Simulation summary

Formula	Space group	Method	Result
Ag₂HfSn	P4/mmm	r²SCAN	average Bader volume of Ag 19.8 Å3; average Bader volume of Hf 15.6 Å3; average Bader volume of Sn 23.6 Å3
Mg₃₀AlTiO₃₂	P4/mmm	r2SCAN+U	average Bader volume of Mg 4.5 Å3; average Bader volume of Al 3.3 Å3; average Bader volume of Ti 12.0 Å3; average Bader volume of O 14.0 Å3
Mg₄Zn₃Ga₄	P2/m	r²SCAN	average Bader volume of Mg 6.9 Å3; average Bader volume of Zn 22.8 Å3; average Bader volume of Ga 24.4 Å3
Cu₃GeSe₂S₂	C2	r²SCAN	average Bader volume of Cu 13.9 Å3; average Bader volume of Ge 14.9 Å3; average Bader volume of Se 26.4 Å3; average Bader volume of S 23.0 Å3